Computed values

Formula; Case; Theory; Remark; (+4/+2) charge transition level above the VBM of amorphous InGaZnO4 [eV]
V_O + 2 H near the amorphous SiO2/amorphous InGaZnO4 interface, model 2; 0.5 Å into the amorphous InGaZnO4 from interface 1; TASK; "one site in one model; the passivant doesn't stay bonded at the defect; a nearby site is lower; a lower state of another sort isn't counted; includes a wider rearrangement of the stack; an unsure charge correction; the same calculation in HSE06 missed its lab check"; 1.00
O-deficient site (V_O) with 2 H added, close to the a-Al2O3/a-InGaZnO4 interface; 2.0 Å into the amorphous Al2O3 from interface 2; TASK; "one site in one model; the passivant doesn't stay bonded at the defect; includes a wider rearrangement of the stack; an unsure charge correction; its depth differs with its charge; the same calculation in HSE06 missed its lab check"; 1.67